TiGe (F-43m) / HSE06+SOC / theoretical band gap 0.6 eV
ScInSi2O7 (C2), +3% uniaxial strain along [010] / HSEsol / theoretical band gap 5.0 eV
PtP2SnSe6 (C2), +1% uniaxial strain along [001] / GW (G₀W₀@PBE) / theoretical band gap 1.2 eV
SnGe3Si2N8 (Pm), uniaxial strain ε = +0.8% along [010] / HSE06@PBE / theoretical band gap 3.6 eV